{"compound": "cubic Sc3NbO", "space_group": "Pm-3m", "method": "r2SCAN", "bare intraband plasma frequency ħω_p [eV]": 3.73, "lowest plasmon energy ħω_pl [eV]": 8.60, "solar absorptance at zero transmittance [%]": 43, "light transmittance τ_v of a 10 nm layer [%]": 23, "mean interband ε″ (800–2500 nm)": 26}
{"compound": "rhombohedral Ba2Pt6GaSi", "space_group": "R-3m", "method": "r2SCAN", "bare intraband plasma frequency ħω_p [eV]": 3.22, "unscreened plasma energy (minimum over polarisation directions) [eV]": 1.69, "lowest plasmon energy ħω_pl [eV]": 11.30, "solar absorptance at zero transmittance [%]": 46, "light transmittance τ_v of a 10 nm layer [%]": 27, "energy width ΔE of the hyperbolic window [eV]": 0.00}
{"compound": "TiPd5Au2", "space_group": "I4/mmm", "method": "r2SCAN", "bare intraband plasma frequency ħω_p [eV]": 3.39, "unscreened plasma energy (minimum over polarisation directions) [eV]": 3.33, "plasmonic figure of merit −ε′/ε″ at 633 nm": 0.42, "solar absorptance at zero transmittance [%]": 33, "light transmittance τ_v of a 10 nm layer [%]": 14, "energy width ΔE of the hyperbolic window [eV]": 0.00}
{"compound": "tetragonal LaPd6Zn", "space_group": "P4/mmm", "method": "r2SCAN", "bare intraband plasma frequency ħω_p [eV]": 3.41, "unscreened plasma energy (minimum over polarisation directions) [eV]": 3.32, "lowest plasmon energy ħω_pl [eV]": 9.93, "solar absorptance at zero transmittance [%]": 45, "light transmittance τ_v of a 10 nm layer [%]": 25, "energy width ΔE of the hyperbolic window [eV]": 0.00}
{"compound": "orthorhombic La2Au3Si3", "space_group": "Pmmn", "method": "r2SCAN", "bare intraband plasma frequency ħω_p [eV]": 3.31, "unscreened plasma energy (minimum over polarisation directions) [eV]": 2.79, "lowest plasmon energy ħω_pl [eV]": 13.08, "solar absorptance at zero transmittance [%]": 48, "light transmittance τ_v of a 10 nm layer [%]": 27, "energy width ΔE of the hyperbolic window [eV]": 0.00}
{"compound": "tetragonal PaPdP2", "space_group": "I4/mmm", "method": "r2SCAN", "bare intraband plasma frequency ħω_p [eV]": 2.79, "unscreened plasma energy (minimum over polarisation directions) [eV]": 0.99, "lowest plasmon energy ħω_pl [eV]": 17.47, "solar absorptance at zero transmittance [%]": 46, "light transmittance τ_v of a 10 nm layer [%]": 22, "energy width ΔE of the hyperbolic window [eV]": 0.12}
{"compound": "cubic Hf3Cu", "space_group": "Pm-3n", "method": "r2SCAN", "bare intraband plasma frequency ħω_p [eV]": 4.14, "lowest plasmon energy ħω_pl [eV]": 15.96, "plasmonic figure of merit −ε′/ε″ at 633 nm": 0.34, "solar absorptance at zero transmittance [%]": 36, "light transmittance τ_v of a 10 nm layer [%]": 19, "mean interband ε″ (800–2500 nm)": 41}
{"compound": "PtZnSb", "space_group": "F-43m", "method": "r2SCAN", "bare intraband plasma frequency ħω_p [eV]": 6.67, "lowest plasmon energy ħω_pl [eV]": 14.83, "plasmonic figure of merit −ε′/ε″ at 633 nm": 0.20, "solar absorptance at zero transmittance [%]": 39, "light transmittance τ_v of a 10 nm layer [%]": 39, "mean interband ε″ (800–2500 nm)": 13}
{"compound": "tetragonal Pd5ZnAl2", "space_group": "I4/mmm", "method": "r2SCAN", "bare intraband plasma frequency ħω_p [eV]": 6.28, "unscreened plasma energy (minimum over polarisation directions) [eV]": 5.71, "plasmonic figure of merit −ε′/ε″ at 633 nm": 0.59, "solar absorptance at zero transmittance [%]": 34, "light transmittance τ_v of a 10 nm layer [%]": 32, "energy width ΔE of the hyperbolic window [eV]": 0.00}
{"compound": "rhombohedral Ca2Pt3Ge", "space_group": "R-3m", "method": "r2SCAN", "bare intraband plasma frequency ħω_p [eV]": 5.25, "unscreened plasma energy (minimum over polarisation directions) [eV]": 4.24, "lowest plasmon energy ħω_pl [eV]": 11.43, "plasmonic figure of merit −ε′/ε″ at 633 nm": 0.48, "solar absorptance at zero transmittance [%]": 34, "light transmittance τ_v of a 10 nm layer [%]": 29}
{"compound": "hexagonal YbMg2Cu9", "space_group": "P63/mmc", "method": "r2SCAN", "bare intraband plasma frequency ħω_p [eV]": 4.69, "unscreened plasma energy (minimum over polarisation directions) [eV]": 3.77, "lowest plasmon energy ħω_pl [eV]": 9.47, "plasmonic figure of merit −ε′/ε″ at 633 nm": 1.7, "solar absorptance at zero transmittance [%]": 21, "light transmittance τ_v of a 10 nm layer [%]": 38}
{"compound": "hexagonal Ca6RhAu2", "space_group": "P-62m", "method": "r2SCAN", "bare intraband plasma frequency ħω_p [eV]": 2.54, "unscreened plasma energy (minimum over polarisation directions) [eV]": 2.38, "lowest plasmon energy ħω_pl [eV]": 3.38, "transparency window width above the plasmon energy [eV]": 0.00, "plasmonic figure of merit −ε′/ε″ at 633 nm": 0.64, "solar absorptance at zero transmittance [%]": 38}
{"compound": "hexagonal Sc2InN", "space_group": "P63/mmc", "method": "r2SCAN", "bare intraband plasma frequency ħω_p [eV]": 4.33, "unscreened plasma energy (minimum over polarisation directions) [eV]": 2.15, "lowest plasmon energy ħω_pl [eV]": 12.96, "solar absorptance at zero transmittance [%]": 48, "light transmittance τ_v of a 10 nm layer [%]": 35, "energy width ΔE of the hyperbolic window [eV]": 0.11}
{"compound": "tetragonal LaAg2SnSi", "space_group": "I4mm", "method": "r2SCAN", "bare intraband plasma frequency ħω_p [eV]": 4.08, "unscreened plasma energy (minimum over polarisation directions) [eV]": 3.75, "lowest plasmon energy ħω_pl [eV]": 12.28, "onset of interband transitions [eV]": 0.39, "solar absorptance at zero transmittance [%]": 46, "light transmittance τ_v of a 10 nm layer [%]": 26}
{"compound": "hexagonal HfZrNi4Ga2", "space_group": "P-6m2", "method": "r2SCAN", "bare intraband plasma frequency ħω_p [eV]": 4.46, "unscreened plasma energy (minimum over polarisation directions) [eV]": 3.46, "lowest plasmon energy ħω_pl [eV]": 15.05, "solar absorptance at zero transmittance [%]": 48, "light transmittance τ_v of a 10 nm layer [%]": 30, "energy width ΔE of the hyperbolic window [eV]": 0.00}
{"compound": "monoclinic MgAgAl4", "space_group": "C2/m", "method": "r2SCAN", "bare intraband plasma frequency ħω_p [eV]": 8.73, "unscreened plasma energy (minimum over polarisation directions) [eV]": 8.03, "lowest plasmon energy ħω_pl [eV]": 14.58, "plasmonic figure of merit −ε′/ε″ at 633 nm": 0.84, "solar absorptance at zero transmittance [%]": 17, "light transmittance τ_v of a 10 nm layer [%]": 10}
{"compound": "tetragonal Ba2Pd4CuSb3", "space_group": "P-4m2", "method": "r2SCAN", "bare intraband plasma frequency ħω_p [eV]": 3.89, "unscreened plasma energy (minimum over polarisation directions) [eV]": 2.95, "lowest plasmon energy ħω_pl [eV]": 11.85, "plasmonic figure of merit −ε′/ε″ at 633 nm": 0.10, "solar absorptance at zero transmittance [%]": 48, "light transmittance τ_v of a 10 nm layer [%]": 43}
{"compound": "hexagonal BaZnIn", "space_group": "P63/mmc", "method": "r2SCAN", "bare intraband plasma frequency ħω_p [eV]": 2.55, "unscreened plasma energy (minimum over polarisation directions) [eV]": 2.35, "lowest plasmon energy ħω_pl [eV]": 9.57, "plasmonic figure of merit −ε′/ε″ at 633 nm": 0.70, "solar absorptance at zero transmittance [%]": 43, "light transmittance τ_v of a 10 nm layer [%]": 45}
{"compound": "LaZrGe", "space_group": "I4/mmm", "method": "r2SCAN", "bare intraband plasma frequency ħω_p [eV]": 2.98, "unscreened plasma energy (minimum over polarisation directions) [eV]": 1.76, "lowest plasmon energy ħω_pl [eV]": 14.20, "solar absorptance at zero transmittance [%]": 51, "light transmittance τ_v of a 10 nm layer [%]": 31, "energy width ΔE of the hyperbolic window [eV]": 0.00}
{"compound": "cubic Zr6ZnSn", "space_group": "Pm-3", "method": "r2SCAN", "bare intraband plasma frequency ħω_p [eV]": 3.34, "lowest plasmon energy ħω_pl [eV]": 15.95, "plasmonic figure of merit −ε′/ε″ at 633 nm": 0.41, "solar absorptance at zero transmittance [%]": 34, "light transmittance τ_v of a 10 nm layer [%]": 22, "mean interband ε″ (800–2500 nm)": 62}
{"compound": "tetragonal NbMnPd6", "space_group": "P4/mmm", "method": "r2SCAN", "bare intraband plasma frequency ħω_p [eV]": 3.47, "unscreened plasma energy (minimum over polarisation directions) [eV]": 2.20, "lowest plasmon energy ħω_pl [eV]": 8.70, "solar absorptance at zero transmittance [%]": 39, "light transmittance τ_v of a 10 nm layer [%]": 11, "energy width ΔE of the hyperbolic window [eV]": 0.09}
{"compound": "TlCuScS3", "space_group": "P21/m", "method": "r2SCAN", "bare intraband plasma frequency ħω_p [eV]": 1.91, "unscreened plasma energy (minimum over polarisation directions) [eV]": 1.04, "lowest plasmon energy ħω_pl [eV]": 8.25, "solar absorptance at zero transmittance [%]": 75, "light transmittance τ_v of a 10 nm layer [%]": 74, "energy width ΔE of the hyperbolic window [eV]": 0.00}
{"compound": "tetragonal Cu2SnTe4", "space_group": "I-42m", "method": "r2SCAN+rVV10", "bare intraband plasma frequency ħω_p [eV]": 3.65, "unscreened plasma energy (minimum over polarisation directions) [eV]": 3.50, "lowest plasmon energy ħω_pl [eV]": 15.70, "solar absorptance at zero transmittance [%]": 56, "light transmittance τ_v of a 10 nm layer [%]": 62, "energy width ΔE of the hyperbolic window [eV]": 0.00}
{"compound": "trigonal BaCaCu2Si2", "space_group": "P-3m1", "method": "r2SCAN", "bare intraband plasma frequency ħω_p [eV]": 4.77, "unscreened plasma energy (minimum over polarisation directions) [eV]": 2.33, "lowest plasmon energy ħω_pl [eV]": 3.00, "transparency window width above the plasmon energy [eV]": 0.00, "plasmonic figure of merit −ε′/ε″ at 633 nm": 0.57, "solar absorptance at zero transmittance [%]": 42}
{"compound": "cubic HfPdCu4", "space_group": "F-43m", "method": "r2SCAN", "bare intraband plasma frequency ħω_p [eV]": 3.20, "lowest plasmon energy ħω_pl [eV]": 9.62, "solar absorptance at zero transmittance [%]": 40, "light transmittance τ_v of a 10 nm layer [%]": 18, "mean interband ε″ (800–2500 nm)": 40}
{"compound": "rhombohedral NaNi(CO3)2", "space_group": "R-3", "method": "r2SCAN+U", "bare intraband plasma frequency ħω_p [eV]": 1.57, "unscreened plasma energy (minimum over polarisation directions) [eV]": 0.12, "lowest plasmon energy ħω_pl [eV]": 1.06, "transparency window width above the plasmon energy [eV]": 0.00, "solar absorptance at zero transmittance [%]": 86, "light transmittance τ_v of a 10 nm layer [%]": 90}
{"compound": "monoclinic Y6As2P3Te", "space_group": "C2/m", "method": "r2SCAN", "bare intraband plasma frequency ħω_p [eV]": 3.21, "unscreened plasma energy (minimum over polarisation directions) [eV]": 3.00, "lowest plasmon energy ħω_pl [eV]": 0.98, "onset of interband transitions [eV]": 1.35, "transparency window width above the plasmon energy [eV]": 0.37, "solar absorptance at zero transmittance [%]": 65}
{"compound": "tetragonal Y2BC2", "space_group": "I4/mmm", "method": "r2SCAN", "bare intraband plasma frequency ħω_p [eV]": 3.99, "unscreened plasma energy (minimum over polarisation directions) [eV]": 2.84, "lowest plasmon energy ħω_pl [eV]": 12.73, "solar absorptance at zero transmittance [%]": 60, "light transmittance τ_v of a 10 nm layer [%]": 47, "energy width ΔE of the hyperbolic window [eV]": 0.00}
{"compound": "tetragonal Ca2La2Ir", "space_group": "P4/mmm", "method": "r2SCAN", "bare intraband plasma frequency ħω_p [eV]": 2.78, "unscreened plasma energy (minimum over polarisation directions) [eV]": 2.56, "lowest plasmon energy ħω_pl [eV]": 10.42, "plasmonic figure of merit −ε′/ε″ at 633 nm": 0.18, "solar absorptance at zero transmittance [%]": 43, "light transmittance τ_v of a 10 nm layer [%]": 34}
{"compound": "monoclinic Hf4Ni3Ir", "space_group": "Pm", "method": "r2SCAN", "bare intraband plasma frequency ħω_p [eV]": 3.09, "unscreened plasma energy (minimum over polarisation directions) [eV]": 2.96, "lowest plasmon energy ħω_pl [eV]": 16.46, "solar absorptance at zero transmittance [%]": 43, "light transmittance τ_v of a 10 nm layer [%]": 22, "energy width ΔE of the hyperbolic window [eV]": 0.00}
{"compound": "tetragonal TiNi6In", "space_group": "P4/mmm", "method": "r2SCAN", "bare intraband plasma frequency ħω_p [eV]": 3.05, "unscreened plasma energy (minimum over polarisation directions) [eV]": 2.77, "lowest plasmon energy ħω_pl [eV]": 13.56, "plasmonic figure of merit −ε′/ε″ at 633 nm": 0.49, "solar absorptance at zero transmittance [%]": 35, "light transmittance τ_v of a 10 nm layer [%]": 17}
{"compound": "orthorhombic Au7Zn2Ga2", "space_group": "Imm2", "method": "r2SCAN", "bare intraband plasma frequency ħω_p [eV]": 6.61, "unscreened plasma energy (minimum over polarisation directions) [eV]": 5.63, "plasmonic figure of merit −ε′/ε″ at 633 nm": 1.1, "solar absorptance at zero transmittance [%]": 22, "light transmittance τ_v of a 10 nm layer [%]": 25, "energy width ΔE of the hyperbolic window [eV]": 0.00}